Q: What does PBEsol give for BaAg2Pb in R-3m, rhombohedral?
A: The mass density is 8.077 g/cm^3, the average nearest-neighbor distance is 3.011 Å, the cell parameter a is 4.912 Å, the cell parameter along the c axis is 16.54 Å and the ⟨dNN⟩ (Pb site, 6-fold coordination) is 2.898 Å.

Q: What does revPBE give for Cd5ZnS3Se3 in P3m1, trigonal?
A: The mean atomic volume is 27.3 Å^3/atom.

Q: What does LDA give for CsKCdSe2 in P-4m2, tetragonal?
A: The elastic stiffness constant C13 is 23.33 GPa, the elastic stiffness constant C33 is 57.29 GPa, the elastic stiffness constant C44 is 6.35 GPa, the Hill-averaged Poisson ratio is 0.362, the aggregate compressional wave velocity VP is 3.084 km/s and the polycrystalline transverse sound velocity is 1.434 km/s.

Q: What does PBEsol give for ZrWHf2N4 in P-3m1, trigonal?
A: The average DOS within approximately ±0.2 eV of the Fermi level is 0.444 states/eV per atom.